{"formula": "α-cristobalite SiO2(101) with 4.9 single silanols per nm²", "case": "band of the bend of OH bonded to Si (the 3rd highest in wavenumber of 3 such; 3 modes per cell) at the reacting site after the step O-H* + Hf(OMe)4 → O-Hf(OMe)3* + MeOH, 1.6 nm² cell", "xc": "r2SCAN+rVV10", "remark": "not checked against measurements; the product may have lower forms", "surface-normal component of the infrared intensity per cell [km/mol]": 120}
{"formula": "gas-phase reaction Ti(NEtMe)4 + H2S → Ti(NEtMe)3(SH) + HNEtMe", "xc": "transition-state theory on ωB97M(2)//PBE0-D3(BJ)", "remark": "not checked against measurements; a lower saddle may have been missed; the barrier from the reactants' complex may be much higher", "log10 of the pseudo-first-order rate constant in s⁻¹ at 100 Pa of co-reactant and 200 °C": 0.4, "log10 of the pseudo-first-order rate constant in s⁻¹ at 100 Pa of co-reactant and 300 °C": 0.6, "log10 of the pseudo-first-order rate constant in s⁻¹ at 100 Pa of co-reactant and 400 °C": 0.8}
{"formula": "bare (0001)-oriented ruthenium surface", "case": "surface Ru atom (bonded to H and 9 Ru, and to Si of the adsorbate; 0.1 Å above the adsorbate-free surface's top heavy atom; one of 6 alike) beside reacted trisilylamine (split into H6NSi3 (on Ru) and 3 × H (on Ru)), 0.99 nm⁻² coverage", "xc": "RPBE ΔSCF on r2SCAN+rVV10 geometries", "remark": "its lab check passed, but had no case like this; other products may be lower", "Ru 3d5/2 core-electron binding energy (CEBE) from E_F on a scale anchored to one measured line [eV]": 279.66, "Ru 3d5/2 binding energy shift relative to the substrate peak [eV]": -0.33}
{"formula": "gas-phase reaction ZnMe(OEt) → ZnHMe + MeCHO", "xc": "transition-state theory on ωB97M(2)//PBE0-D3(BJ)", "remark": "not checked against measurements", "lg(k∞/s⁻¹) at T = 200 °C": -3.3, "lg(k∞/s⁻¹) at T = 300 °C": -0.4, "lg(k∞/s⁻¹) at T = 400 °C": 1.7}
{"formula": "the aqueous cleavage of the Si-O bond of Si(CH3)(OH)2-OSiH3 (a cluster model of a low-k organosilicate) by NH3", "case": "3 further explicit waters, etchant at 1 mol/L, associative path", "xc": "DLPNO-CCSD(T)/CBS//B3LYP-D4 plus ωB97M-V/SMD solvation", "remark": "this method missed its lab check", "overall free-energy barrier ΔG‡ (25 °C, largest climb from the reactants or any earlier minimum) [kJ mol⁻¹]": 119.7, "log10 of the pseudo-first-order Eyring rate constant per bond in s⁻¹ at 25 °C and 1 mol/L etchant": -8.2}
{"formula": "transition state for diffusion of N into the Si-terminated MnP-type RhSi(011) surface", "case": "axes b < a < c, 1.3 N atoms/nm², between its most stable site on the surface and that up to 2.15 Å deep", "xc": "rev-vdW-DF2", "smaller of the two nitrogen normal-mode frequencies transverse to the reaction path with the host immobilized [cm-1]": 424, "N local vibrational mode (LVM) frequency, higher of two normal to the migration path, host frozen [cm-1]": 775}
{"formula": "TiN(111) with a complete O monolayer at the would-be N positions and 1/3 ML of H bound to O", "case": "F atom (in HF, which has no bond to the surface; bonded to H; donating an H bond to O) of reacted hexafluorobutadiene (split into C4HF5 (with H from the slab, with no bond to the surface) and HF (with H from the slab, with no bond to the surface)), 1.08 nm⁻² coverage", "xc": "PBEsol ΔSCF on r2SCAN+rVV10 geometries", "remark": "its lab check passed, but had no case like this; an idealized termination; other products may be lower", "F 1s core-electron binding energy (CEBE) from E_F on a scale anchored to one measured line [eV]": 685.26}
{"formula": "α-Al2O3", "sg": "R-3c", "case": "Se replacing O, net spin moment: 0 μB for charge +2, 1 μB for charge +1", "xc": "DD-r2SCAN", "remark": "one charge is never the lowest (negative U)", "(2+/+) defect level above the top of the valence band [eV]": 3.33, "(2+/+) defect level below the bottom of the conduction band [eV]": 6.82}
{"formula": "isolated neutral Te–Os atom pair", "case": "most stable electronic state found, E = 0 for the dissociated atoms", "xc": "scalar-relativistic ωB97M-V", "remark": "not checked against measurements", "two-body interaction energy at 0.9 Å separation [eV]": 493.0, "two-body interaction energy at 1 Å separation [eV]": 313.3, "two-body interaction energy at 1.1 Å separation [eV]": 201.8}
{"formula": "gaseous TiI2", "case": "name: titanium diiodide", "xc": "CCSD(T)//ωB97X-D3(BJ)", "remark": "not checked against measurements; a ground state's spin is unsure; probably a little low, as the bonds to iodine come out too short", "vertical electron detachment energy of the anion [eV]": 1.63}
{"formula": "amorphous In-Ga-Zn oxide (In:Ga:Zn = 3:1:1)", "case": "In atom (bonded to 6 O at 2.07 to 2.29 Å), defect-free, quenched sample 1", "xc": "HSE06 on r2SCAN geometries", "remark": "such values missed their lab check, which had only other elements; a learned potential made the glass", "¹¹⁵In NQCC (C_Q) [MHz]": 146}
{"formula": "NH-covered Al-terminated Al3Ta(110)", "case": "1.4 nm² of surface per periodic cell", "xc": "optB88-vdW//rev-vdW-DF2", "remark": "not checked against measurements", "mean formation energy per adsorbate at 0.7 per nm², against NH3(g) and H2(g) [eV]": -1.03, "mean formation energy per adsorbate at 2.2 per nm², against NH3(g) and H2(g) [eV]": -1.03, "mean formation energy per adsorbate at 4.3 per nm², against NH3(g) and H2(g) [eV]": -0.91}
{"formula": "TiSi2(131) surface", "sg": "Fddd", "case": "outer planes as cut: TiSi2/TiSi2/TiSi2/TiSi2 at depths of 0.0/0.6/2.3/2.9 Å, axes: 4.8 × 8.3 × 8.5 Å", "xc": "r2SCAN+rVV10//rev-vdW-DF2", "remark": "not checked against measurements", "surface energy per unit area [J m⁻²]": 2.05}
{"formula": "an adatom of Cr on free-standing monolayer 2H-MoSe2", "xc": "rev-vdW-DF2", "remark": "not checked against measurements", "formation energy for charge state q = 0, with μ_Cr from body-centered cubic Cr [eV]": 3.19}
{"formula": "wurtzite AlN", "sg": "P63mc", "case": "Si replacing Al, charge 0, spin 1/2, about Cs symmetry, nucleus: Al with 4 N at 1.88 to 1.91 Å, 5.22 Å from the atom with the most spin, mean of 2 alike", "xc": "HSE", "remark": "this charge is never the stable one; the isotropic part lacks core polarization", "²⁷Al principal hyperfine constant A_ii (smallest in magnitude) [MHz]": 32.1, "principal ²⁷Al hyperfine coupling of second-largest magnitude [MHz]": 32.2, "principal ²⁷Al hyperfine coupling of largest magnitude [MHz]": 35.4}
{"formula": "the reaction MoO2Cl2* → MoOCl2* + O* on Mo(110) precovered with 10.7 Si per nm²", "case": "1.12 nm² cell", "xc": "harmonic transition-state theory on rev-vdW-DF2", "remark": "this method missed its lab check on clean surfaces' barriers; an adsorbed state may be short-lived; the barrier may be too high, as the path starts above the reactants' lowest state; the saddle has no imaginary mode on a rigid slab; the surface itself rearranges; may be too fast, as any rise to the separated fragments isn't counted", "log10 of the forward rate constant in s⁻¹ at 200 °C": 4.9, "log10 of the forward rate constant in s⁻¹ at 300 °C": 6.3, "log10 of the forward rate constant in s⁻¹ at 400 °C": 7.2}